Simulation summary

At the LDA+U level, a sheet of CrCl3 shows an electron affinity χ of 4.9 eV. According to PBEsol, a 2D sheet of MoSe4W (+3% in-plane biaxial strain) has an electron affinity χ of 4.1 eV. According to HSE06@PBE, a 2D sheet of SSeSn (uniaxial ΔL/L0 = +0.75% along the in-plane direction orthogonal to a shortest lattice vector) has an electron affinity χ of 5.2 eV. At the HSE06@PBE level, a 2D sheet of Ge2SeTe (+1.5% in-plane biaxial strain) shows an electron affinity χ of 3.5 eV. According to PBE, a 2D sheet of Se2W has an electron affinity χ of 3.5 eV. At the r2SCAN level, a 2D sheet of Se2SnZn (in the SnZnS2 lattice) (remark: doubtful) shows an electron affinity χ of 3.8 eV. According to LDA, a 2D sheet of MoS2 has an electron affinity χ of 4.3 eV. At the LDA level, a sheet of ZrS2 shows an electron affinity χ of 5.5 eV. At the PBE+D3 level, a 2D sheet of GaTe (in the GaSe lattice) shows an electron affinity χ of 3.6 eV. According to PBE, a 2D sheet of BN has an electron affinity χ of 1.2 eV. At the LAK level, a 2D sheet of PbSe shows an electron affinity χ of 2.7 eV. According to rSCAN, a 2D sheet of PtS4Sn has an electron affinity χ of 5.1 eV. At the HSEsol level, a sheet of Cd2SeS shows an electron affinity χ of 4.4 eV. At the LDA level, a sheet of GeTaVS6 (+6% uniaxial strain in its plane, at right angles to a shortest lattice vector) shows an electron affinity χ of 5.7 eV. At the WC level, a sheet of CrPCl (+3% uniaxial strain in its plane, at right angles to a shortest lattice vector) (remark: doubtful) shows an electron affinity χ of 5.4 eV. According to r2SCAN, a 2D sheet of Ga6S3Se2Te (uniaxially strained by -0.8% along a shortest lattice vector) (remark: doubtful) has an electron affinity χ of 3.9 eV.